Compound & Symmetry & System & Method & Work function [eV] \\
\hline
(001) Ni₂Cu surface & C2/c & thickness t = 10.1 Å & r2SCAN & 4.9 \\